DFT results

[r2SCAN meta-GGA] rhombohedral Cu₅As₂ (No. 166): calculated density = 7.11 g/cm³, energy above the convex hull of competing phases = 80 meV/atom, energy of cohesion = 3.53 eV per atom, density of states at the Fermi energy = 0.40 per eV per atom; vs experiment: Cu5As2 (koutekite): density = 8.437 g/cm³ (from X-ray cell)
[r2SCAN meta-GGA] ZnBe3Te4 (P63mc): calculated density = 5.20 g/cm³, energy above the convex hull of competing phases = 17 meV/atom, energy of cohesion = 3.22 eV per atom